## reaction W(cyclo[CCHCHCHCHCH])* → W* + cyclo[CCHCHCHCHCH]* on Si-terminated tetragonal WSi2(112) precovered with 14.5 Si per nm², A = 1.24 nm²
harmonic transition-state theory on rev-vdW-DF2 results
remark: this method missed its lab check on clean surfaces' barriers; an adsorbed state may be short-lived; the surface itself rearranges; the layer rearranges into a lower form than its reference; the search may have missed a lower arrangement of the layer
common logarithm of the rate constant of the back reaction in s⁻¹ per site, at 300 °C and unit coverages: 3.5